First-principles data

| Compound | Space group | Method | Result |
|---|---|---|---|
| K3V3O8 | P-3m1 | r2SCAN+rVV10 | magnetization allowing for noncollinear spins 0.00 T |
| Ni2SiO4 | Fd-3m, no. 227 | r2SCAN+U | magnetization allowing for noncollinear spins 0.00 T; stabilization energy of the lowest collinear or noncollinear state relative to the ferromagnet 3 meV per magnetic atom |